Relaxed structures from a DFT study of F on N's site at the perfect basal screw dislocation in GaN (P63mc)

They can include metastable forms and reference structures, such as a clean host or a free molecule. Learned potentials proposed many of the starting structures, and made any amorphous part.

The defect in the dipole's cell (FGa288N287, charge +2), relaxed in r2SCAN:
576
Lattice="16.6421 -15.5336 1.5917 16.5744 15.5336 -1.592 0 0 12.7345" pbc="T T T"
N 23.271 7.467 -0.712
Ga 10.368 8.078 -0.622
N 12.209 7.45 -0.471
Ga 21.426 8.109 -0.526
N 21.437 10.05 -0.5
Ga 12.213 10.663 -0.486
N 21.442 4.882 -0.403
Ga 12.22 5.498 -0.413
N 17.742 7.455 -0.407
Ga 15.899 8.09 -0.398
N 15.904 10.039 -0.402
Ga 17.741 10.681 -0.4
N 15.909 4.861 -0.308
Ga 17.738 5.508 -0.321
N 17.737 12.63 -0.326
Ga 15.899 13.263 -0.301
N 12.204 2.263 -0.178
Ga 21.398 2.941 -0.212
N 17.726 2.265 -0.125
Ga 15.886 2.912 -0.137
N 15.929 -0.321 0.148
Ga 17.753 0.317 0.13
N 21.451 -0.324 0.243
Ga 12.237 0.319 0.185
N 26.117 2.246 0.241
N 3.86 2.275 0.206
Ga 29.755 2.91 0.176
N 17.765 -2.905 0.338
Ga 15.923 -2.272 0.307
N 12.245 -2.913 0.391
Ga 21.457 -2.281 0.439
N 10.428 -0.321 0.379
Ga 23.254 0.345 0.361
Ga 10.411 -2.263 0.53
Ga 24.468 3.091 0.533
N 10.405 -5.485 0.641
Ga 7.609 2.905 0.562
N 7.613 4.855 0.614
Ga 26.114 5.555 0.59
Ga 23.308 -4.859 0.669
N 23.301 -2.888 0.654
N 27.013 -5.498 0.947
Ga 6.701 -4.839 0.93
N 24.261 4.909 0.913
Ga 24.206 8.095 0.868
N 6.691 -2.891 0.96
Ga 9.444 5.488 0.968
N 9.431 7.444 0.955
Ga 27.024 -2.276 1.058
N 20.504 7.462 1.085
Ga 13.137 8.084 1.127
N 13.14 10.035 1.111
Ga 20.505 10.685 1.11
N 28.85 -2.917 1.202
Ga 4.855 -2.267 1.171
N 27.009 -0.318 1.206
N 9.392 2.251 1.247
N 13.149 4.858 1.203
Ga 20.492 5.528 1.178
N 14.978 7.451 1.194
Ga 18.658 8.1 1.176
N 18.667 10.045 1.184
Ga 14.979 10.672 1.19
Ga 6.644 0.353 1.315
N 18.671 4.862 1.28
Ga 14.981 5.502 1.269
N 14.975 12.623 1.275
Ga 18.661 13.269 1.273
N 4.838 -0.318 1.387
N 32.534 -0.321 1.448
Ga 28.842 0.309 1.399
N 20.475 2.259 1.426
Ga 13.132 2.911 1.404
Ga 18.616 2.914 1.443
Ga 1.15 0.327 1.475
N 14.968 2.268 1.469
N 15.003 -13.268 1.714
Ga 18.682 -12.613 1.746
Ga 14.995 0.319 1.72
N 13.174 -0.322 1.793
N 18.69 -0.321 1.757
Ga 20.51 0.313 1.781
N 28.802 2.257 1.759
Ga 4.795 2.927 1.838
N 18.697 -10.662 1.908
Ga 15.022 -10.032 1.911
N 15.005 -2.91 1.914
Ga 18.678 -2.277 1.923
Ga 26.996 2.919 1.912
N 13.18 -10.678 1.968
Ga 20.535 -10.022 1.999
N 15.006 -8.083 1.988
Ga 18.691 -7.445 2.01
N 18.692 -5.492 2.006
Ga 15.007 -4.859 1.994
N 20.521 -2.911 2.027
Ga 13.167 -2.269 1.957
Ga 9.443 0.323 1.961
N 6.59 2.244 2.025
N 20.533 -8.07 2.1
Ga 13.172 -7.442 2.051
N 13.168 -5.497 2.071
Ga 20.53 -4.871 2.08
N 24.243 -0.256 2.13
N 26.995 4.849 2.15
N 9.478 -8.059 2.212
N 9.462 -2.904 2.163
Ga 24.254 -2.286 2.239
Ga 6.663 5.488 2.196
Ga 24.236 -7.453 2.309
N 24.241 -5.487 2.285
Ga 9.473 -4.848 2.25
N 7.634 -5.494 2.5
Ga 26.083 -4.867 2.525
Ga 7.64 -2.25 2.542
N 23.272 7.412 2.475
N 26.067 -2.901 2.613
N 10.39 4.852 2.6
Ga 23.275 5.465 2.555
Ga 10.369 8.075 2.56
N 12.21 7.449 2.711
Ga 21.435 8.094 2.66
N 21.44 10.039 2.683
Ga 12.215 10.664 2.697
N 3.924 -2.901 2.763
Ga 29.783 -2.279 2.818
N 7.686 -0.309 2.755
Ga 26.042 0.319 2.805
Ga 10.377 2.908 2.836
N 21.429 4.866 2.784
Ga 12.22 5.497 2.77
N 17.742 7.454 2.775
Ga 15.898 8.09 2.785
N 15.904 10.039 2.781
Ga 17.741 10.682 2.784
N 15.907 4.861 2.875
Ga 17.735 5.509 2.864
N 17.737 12.63 2.857
Ga 15.9 13.263 2.881
N 2.078 -0.317 3.041
N 29.776 -0.326 2.974
Ga 3.903 0.341 3.027
F 22.997 2.245 2.984
N 12.204 2.263 3.005
Ga 15.879 2.913 3.048
Ga 21.158 2.992 3.013
Ga 31.61 0.317 3.054
N 17.718 2.269 3.066
N 17.758 -13.261 3.316
Ga 15.931 -12.621 3.32
N 15.924 -0.322 3.332
Ga 17.746 0.319 3.317
Ga 12.237 0.318 3.368
N 3.861 2.275 3.389
Ga 29.752 2.91 3.355
N 15.937 -10.673 3.49
Ga 17.775 -10.029 3.506
N 17.763 -2.908 3.523
Ga 15.921 -2.272 3.492
N 21.43 -0.342 3.452
N 25.915 2.246 3.476
N 21.463 -10.655 3.592
Ga 12.269 -10.03 3.587
N 12.239 -8.086 3.649
N 17.768 -8.079 3.594
Ga 15.93 -7.445 3.581
N 15.929 -5.496 3.588
Ga 17.766 -4.862 3.59
N 12.243 -2.916 3.574
Ga 21.416 -2.329 3.633
N 10.427 -0.322 3.562
Ga 21.464 -7.447 3.708
N 21.467 -5.484 3.695
Ga 12.244 -4.859 3.668
Ga 10.41 -2.264 3.714
Ga 23.271 -0.05 3.723
Ga 7.61 2.904 3.745
Ga 10.407 -7.435 3.803
N 10.403 -5.494 3.831
N 23.294 -2.87 3.843
N 7.614 4.855 3.797
Ga 26.05 5.489 3.782
N 23.302 -8.087 3.879
Ga 23.306 -4.86 3.855
Ga 24.2 8.086 4.047
N 27.016 -5.502 4.126
Ga 6.701 -4.84 4.113
N 6.691 -2.892 4.143
N 24.202 4.797 4.136
N 9.432 7.444 4.139
Ga 27.023 -2.277 4.246
Ga 9.444 5.488 4.152
Ga 24.269 2.884 4.347
N 20.503 7.463 4.269
Ga 13.137 8.083 4.31
N 13.141 10.033 4.293
Ga 20.506 10.682 4.292
N 28.851 -2.917 4.383
Ga 4.855 -2.267 4.354
N 27.02 -0.319 4.386
N 9.393 2.25 4.43
N 13.149 4.858 4.386
Ga 20.487 5.536 4.393
N 14.979 7.451 4.377
Ga 18.657 8.101 4.359
N 18.667 10.045 4.367
Ga 14.98 10.672 4.374
Ga 6.644 0.354 4.498
N 18.665 4.867 4.463
Ga 14.98 5.502 4.453
N 14.977 12.622 4.457
Ga 18.661 13.267 4.456
N 4.838 -0.318 4.57
N 32.535 -0.321 4.628
Ga 28.851 0.306 4.578
N 20.424 2.261 4.624
Ga 13.13 2.911 4.588
Ga 1.151 0.326 4.657
N 14.966 2.268 4.656
Ga 18.59 2.921 4.658
N 14.999 -13.269 4.894
Ga 18.682 -12.614 4.93
N 18.672 -0.325 4.941
Ga 14.992 0.319 4.905
N 28.797 2.255 4.926
N 13.171 -0.324 4.976
Ga 20.483 0.317 4.987
Ga 4.796 2.926 5.021
N 18.697 -10.663 5.092
Ga 15.02 -10.032 5.095
N 15.004 -2.912 5.098
Ga 13.165 -2.271 5.141
Ga 18.672 -2.28 5.115
Ga 9.443 0.322 5.144
Ga 26.996 2.91 5.084
N 13.179 -10.68 5.154
Ga 20.534 -10.024 5.183
N 15.005 -8.084 5.172
Ga 13.17 -7.445 5.235
Ga 18.69 -7.446 5.194
N 18.69 -5.494 5.191
Ga 15.005 -4.861 5.179
N 20.515 -2.917 5.232
N 6.59 2.244 5.208
N 20.532 -8.073 5.283
N 13.167 -5.5 5.254
Ga 20.528 -4.876 5.277
N 9.461 -2.905 5.347
N 24.301 -0.391 5.332
N 26.988 4.844 5.331
N 9.458 -8.102 5.398
Ga 9.47 -4.85 5.434
Ga 6.664 5.486 5.38
Ga 24.236 -7.455 5.492
N 24.242 -5.489 5.468
Ga 24.266 -2.348 5.486
N 7.632 -5.5 5.679
Ga 26.093 -4.884 5.712
Ga 7.639 -2.25 5.725
Ga 23.259 5.494 5.748
N 23.269 7.434 5.661
Ga 10.37 8.072 5.748
N 26.091 -2.928 5.803
N 10.39 4.851 5.784
Ga 21.432 8.1 5.848
N 3.924 -2.904 5.944
N 7.686 -0.31 5.938
N 23.186 2.199 5.91
N 12.211 7.447 5.896
N 21.438 10.043 5.867
Ga 12.218 10.659 5.882
Ga 29.785 -2.28 6.001
Ga 26.084 0.299 6.003
Ga 10.376 2.907 6.02
N 21.429 4.864 5.963
Ga 12.221 5.496 5.955
N 17.741 7.456 5.959
Ga 15.898 8.09 5.97
N 15.904 10.039 5.964
Ga 17.741 10.681 5.968
N 17.738 12.629 6.04
N 15.905 4.861 6.059
Ga 17.733 5.512 6.053
Ga 15.901 13.262 6.064
N 2.078 -0.317 6.223
N 29.782 -0.326 6.155
Ga 3.903 0.34 6.21
Ga 31.614 0.317 6.236
N 12.204 2.263 6.19
Ga 15.873 2.914 6.239
Ga 21.388 2.921 6.151
N 17.706 2.266 6.261
N 17.758 -13.262 6.498
Ga 15.931 -12.621 6.5
N 15.919 -0.323 6.517
Ga 17.739 0.318 6.507
Ga 29.751 2.911 6.531
N 21.45 -0.33 6.612
Ga 12.236 0.318 6.553
N 3.862 2.274 6.572
N 15.937 -10.673 6.672
Ga 17.775 -10.029 6.689
N 17.759 -2.909 6.712
Ga 15.918 -2.273 6.678
N 10.427 -0.322 6.745
N 25.989 2.241 6.658
N 21.464 -10.656 6.776
Ga 12.256 -10.03 6.765
N 12.235 -8.086 6.831
N 17.768 -8.079 6.779
Ga 15.93 -7.445 6.764
N 15.928 -5.496 6.772
Ga 17.765 -4.862 6.776
N 12.242 -2.918 6.758
Ga 21.453 -2.292 6.819
Ga 23.258 0.306 6.762
Ga 21.462 -7.454 6.893
N 21.464 -5.498 6.881
Ga 12.241 -4.863 6.85
Ga 10.41 -2.264 6.897
Ga 7.609 2.903 6.93
Ga 10.398 -7.447 6.977
N 10.4 -5.501 7.01
N 23.29 -2.92 7.044
N 7.613 4.854 6.982
Ga 26.055 5.501 6.969
N 23.303 -8.09 7.063
Ga 23.303 -4.88 7.051
Ga 24.204 8.095 7.23
N 27.019 -5.508 7.317
Ga 6.701 -4.843 7.295
N 6.691 -2.893 7.326
N 24.22 4.841 7.321
Ga 9.445 5.485 7.337
N 9.434 7.439 7.325
Ga 27.034 -2.29 7.436
Ga 24.218 2.901 7.359
Ga 4.855 -2.268 7.537
N 20.504 7.457 7.452
Ga 13.138 8.081 7.495
Ga 18.66 8.097 7.544
N 13.143 10.032 7.479
Ga 20.505 10.684 7.476
N 28.861 -2.923 7.569
N 27.046 -0.335 7.574
N 9.392 2.25 7.614
N 13.149 4.858 7.571
N 18.666 4.866 7.646
Ga 14.98 5.502 7.639
Ga 20.493 5.514 7.56
N 14.979 7.451 7.562
N 18.667 10.044 7.551
Ga 14.981 10.671 7.558
N 14.981 12.621 7.642
Ga 18.66 13.268 7.641
Ga 6.644 0.353 7.682
N 4.837 -0.319 7.754
N 32.538 -0.321 7.811
Ga 1.153 0.326 7.84
Ga 28.866 0.308 7.764
N 14.963 2.268 7.844
N 20.467 2.266 7.774
Ga 13.129 2.911 7.774
Ga 18.636 2.919 7.821
N 15 -13.268 8.073
Ga 18.683 -12.614 8.111
N 18.684 -0.322 8.119
Ga 14.991 0.319 8.091
N 28.82 2.256 8.11
N 13.171 -0.324 8.161
Ga 20.501 0.328 8.153
Ga 4.795 2.925 8.206
Ga 27.013 2.915 8.243
N 13.177 -10.678 8.33
N 18.698 -10.664 8.274
Ga 15.018 -10.032 8.275
N 15.003 -2.911 8.283
Ga 13.164 -2.271 8.324
Ga 18.683 -2.275 8.294
Ga 9.443 0.322 8.328
Ga 20.535 -10.025 8.367
N 15.004 -8.083 8.354
Ga 13.168 -7.444 8.415
Ga 18.693 -7.444 8.378
N 13.167 -5.499 8.436
N 18.694 -5.492 8.375
Ga 15.005 -4.86 8.362
N 20.525 -2.907 8.407
N 24.296 -0.327 8.443
N 6.589 2.243 8.393
N 20.532 -8.076 8.47
Ga 20.532 -4.865 8.457
N 9.462 -2.904 8.529
N 27.001 4.85 8.511
N 9.462 -8.091 8.583
Ga 9.472 -4.849 8.614
Ga 24.253 -2.284 8.635
Ga 6.663 5.485 8.564
Ga 24.238 -7.461 8.679
N 24.245 -5.501 8.657
N 23.271 7.448 8.845
N 7.633 -5.493 8.864
Ga 26.085 -4.874 8.895
Ga 7.64 -2.251 8.908
Ga 23.264 5.509 8.915
Ga 10.369 8.076 8.93
N 26.077 -2.916 8.983
N 10.39 4.85 8.969
Ga 21.429 8.1 9.028
N 3.923 -2.901 9.129
N 7.686 -0.31 9.122
N 23.183 2.215 9.076
N 21.437 4.873 9.147
Ga 12.22 5.497 9.139
N 12.21 7.448 9.08
N 17.742 7.455 9.143
N 15.904 10.039 9.149
N 21.437 10.045 9.051
Ga 12.216 10.66 9.065
Ga 29.789 -2.282 9.186
Ga 26.074 0.3 9.163
Ga 10.376 2.907 9.205
N 15.908 4.861 9.243
Ga 17.737 5.508 9.233
Ga 15.899 8.09 9.154
Ga 17.741 10.681 9.152
N 17.737 12.629 9.225
N 29.792 -0.329 9.34
Ga 21.393 2.927 9.324
Ga 15.9 13.263 9.25
N 2.076 -0.317 9.409
Ga 3.902 0.34 9.395
Ga 31.621 0.317 9.421
N 12.203 2.263 9.375
N 17.727 2.27 9.433
Ga 15.889 2.913 9.417
N 17.76 -13.262 9.679
Ga 15.935 -12.62 9.679
N 15.926 -0.321 9.699
Ga 12.236 0.318 9.737
Ga 17.75 0.322 9.685
Ga 29.773 2.913 9.707
N 21.454 -0.32 9.791
N 26.042 2.249 9.833
N 3.86 2.275 9.756
N 15.938 -10.672 9.852
Ga 12.264 -10.027 9.946
Ga 17.776 -10.027 9.871
Ga 15.931 -7.444 9.946
N 12.243 -2.916 9.942
N 17.764 -2.906 9.892
Ga 15.923 -2.271 9.859
N 10.427 -0.321 9.929
Ga 23.262 0.328 9.899
N 21.463 -10.657 9.96
N 12.239 -8.082 10.014
N 17.769 -8.078 9.961
N 15.93 -5.494 9.955
Ga 12.244 -4.859 10.033
Ga 17.767 -4.859 9.957
Ga 21.459 -2.281 9.995
Ga 21.465 -7.449 10.075
N 21.47 -5.491 10.061
Ga 10.411 -2.262 10.08
Ga 7.609 2.904 10.114
Ga 26.078 5.523 10.143
N 23.302 -8.092 10.248
Ga 10.405 -7.436 10.156
N 10.403 -5.493 10.193
Ga 23.308 -4.861 10.225
N 23.299 -2.897 10.211
N 7.614 4.854 10.166
Ga 24.299 2.953 10.375
Ga 24.209 8.109 10.409
N 27.016 -5.502 10.499
Ga 6.7 -4.838 10.478
N 6.69 -2.89 10.509
N 24.237 4.867 10.496
Ga 9.444 5.487 10.52
N 9.432 7.443 10.508
Ga 27.03 -2.286 10.61
N 20.504 7.46 10.636
Ga 4.854 -2.266 10.721
N 27.046 -0.33 10.744
Ga 20.495 5.518 10.736
N 14.979 7.451 10.746
Ga 13.137 8.083 10.679
Ga 18.66 8.098 10.726
N 13.141 10.034 10.664
N 18.667 10.044 10.735
Ga 14.979 10.672 10.742
Ga 20.504 10.687 10.658
N 28.859 -2.922 10.751
N 9.392 2.25 10.798
N 13.15 4.858 10.755
N 18.67 4.867 10.831
Ga 14.982 5.501 10.82
N 14.976 12.622 10.826
Ga 18.66 13.269 10.825
N 4.837 -0.318 10.938
Ga 28.869 0.306 10.942
Ga 6.644 0.354 10.866
N 32.535 -0.321 11.001
Ga 1.151 0.327 11.026
N 14.969 2.268 11.022
N 20.481 2.275 10.969
Ga 13.133 2.911 10.956
Ga 18.646 2.919 10.998
N 15.015 -13.268 11.255
Ga 18.681 -12.614 11.296
N 13.174 -0.322 11.344
N 18.69 -0.32 11.301
Ga 14.996 0.32 11.272
Ga 20.509 0.334 11.33
N 28.855 2.254 11.287
Ga 4.794 2.927 11.389
Ga 27.071 2.925 11.397
N 13.186 -10.675 11.511
N 18.696 -10.663 11.458
Ga 15.025 -10.03 11.458
N 15.008 -8.082 11.538
Ga 15.007 -4.858 11.545
N 15.005 -2.91 11.465
Ga 13.167 -2.269 11.507
Ga 18.687 -2.274 11.474
Ga 9.443 0.322 11.512
Ga 20.534 -10.024 11.55
Ga 13.173 -7.44 11.598
Ga 18.693 -7.443 11.561
N 13.169 -5.496 11.62
N 18.695 -5.49 11.557
Ga 20.534 -4.862 11.635
N 20.529 -2.905 11.585
N 24.292 -0.309 11.636
N 6.589 2.244 11.576
N 20.532 -8.073 11.652
N 9.463 -2.899 11.712
N 27.014 4.861 11.688
Ga 6.663 5.488 11.747
N 9.469 -8.075 11.765
N 24.244 -5.493 11.836
Ga 9.474 -4.842 11.797
Ga 24.252 -2.267 11.804
Ga 24.237 -7.455 11.86
N 7.636 -5.483 12.047
Ga 26.084 -4.866 12.076
Ga 7.639 -2.25 12.092
Ga 23.256 5.543 12.081
N 26.074 -2.906 12.164
N 10.39 4.852 12.152
N 3.923 -2.9 12.312
N 7.686 -0.309 12.306
Ga 26.075 0.294 12.326
Ga 29.783 -2.28 12.37
N 23.16 2.199 12.369
Ga 10.377 2.908 12.388
N 29.776 -0.326 12.532
N 2.077 -0.316 12.593
Ga 3.902 0.341 12.578
Ga 31.61 0.317 12.609
N 17.758 -13.261 12.866
Ga 15.931 -12.621 12.87
N 15.937 -10.672 13.039
N 21.463 -10.655 13.144
Ga 12.279 -10.021 13.128
Ga 17.775 -10.028 13.056
N 17.769 -8.078 13.145
Ga 15.931 -7.444 13.131
N 15.93 -5.494 13.139
Ga 17.767 -4.859 13.139
N 12.245 -8.078 13.197
N 21.47 -5.489 13.243
Ga 12.247 -4.856 13.218
Ga 10.413 -7.424 13.337
Ga 21.465 -7.448 13.257
N 23.303 -8.088 13.431
